Calculated properties

| Compound | Symmetry | Case | Functional | Remark | Result |
|---|---|---|---|---|---|
| IGZO | R3m, #160 | vanadium atom occupying an indium lattice site, RTA solution at T = 300 K, modeled as ordered, spin-1/2 defects of charge +1 at 1 × 10²⁶ m⁻³, scattering by free carriers omitted | r2SCAN + T-matrix and Boltzmann transport | this method missed its lab check on dopants that give free carriers; the defect's scattering is probably a little low; leaves out scattering by the defect's spin or reorientation; the change in the bonds probably reaches beyond the atoms calculated; the real, disordered material conducts heat much less well | 50% accumulation frequency of the lattice thermal conductivity 1.5 THz; phonon mean-free-path threshold below which 50% of heat conduction occurs 210 nm |
| amorphous HfO2 film on a monolayer of WSe2 | - | added F atom (bonded to 1 Hf at 1.92 Å; 0.1 Å into the monolayer WSe2 from the interface) at a Se vacancy with added 2 F (charge -1; spin moment 1 μB; 1.3 Å into the monolayer WSe2 from the interface) in a stack | HSE06 on HSE06+D3(BJ) geometries | one small model of the interface | ground-state intrinsic atomic orbital (IAO) charge on the fluorine atom -0.52 e |
| CH3OH* → CH2OH* + H* on Mo(110) precovered with 1.7 C6H6/nm² | - | 1.75 nm² of surface per periodic cell | harmonic transition-state theory on RPBE//rev-vdW-DF2 | any barrier to entering the layer is left out | decadic logarithm of the reactive sticking coefficient at 300 °C in the absence of blocking by the layer -11.2 |
| gaseous ZnBr | - | name: zinc monobromide | G0W0@ωB97X-D3(BJ)//ωB97X-D3(BJ) | not checked against measurements | binding energy of occupied level 1, counted from the highest, with levels of like energy grouped 8.7 eV; binding energy of occupied level 2, counted from the highest, with levels of like energy grouped 10.5 eV; binding energy of occupied level 3, counted from the highest, with levels of like energy grouped 11.8 eV; binding energy of occupied level 4, counted from the highest, with levels of like energy grouped 12.5 eV; binding energy of occupied level 5, counted from the highest, with levels of like energy grouped 18.0 eV; binding energy of occupied level 6, counted from the highest, with levels of like energy grouped 23.3 eV |